First-principles data

(110)-oriented Ti₄AlSb surface (space group C2/m), film thickness 6.8 Å by PBEsol -> work function 3.56 eV
RhPt5, (100) film, about 10 Å thick, with Ir for the outermost Pt by r2SCAN -> work function 5.70 eV
(110)-oriented CoFe surface (space group Pm3̄m), film thickness 5.9 Å by r2SCAN -> work function 4.90 eV
TiMoN (space group I41md), (110) surface, 5.9 Å film by r2SCAN+rVV10 -> work function 3.61 eV
(100)-oriented In₂Te surface (space group Cmcm), film thickness 6.5 Å by LDA -> work function 4.38 eV
(001)-oriented UTcC₂ surface (space group Pnma), film thickness 11.0 Å by HSE06 -> work function 4.82 eV
RhIn2 (space group Fm-3m), (111) surface, 14.5 Å film by PBEsol -> work function 4.09 eV
ZrTaAg (space group P4/nmm), (100) surface, 8.5 Å film by r2SCAN+rVV10 -> work function 3.75 eV
(010)-oriented HfTi₂CrC₄ surface (space group C2/m), film thickness 7.7 Å by HSE06 -> work function 4.06 eV
(100)-oriented TiPt₄ surface (space group Imma), film thickness 7.9 Å by r2SCAN -> work function 4.98 eV
ZrAu₂, (110)-oriented slab, thickness of about 10 Å, with substitution of the outermost Au by Pd by r2SCAN -> work function 4.15 eV
(001)-oriented Sc₄FeBi surface (space group C2/c), film thickness 7.7 Å by r2SCAN -> work function 3.30 eV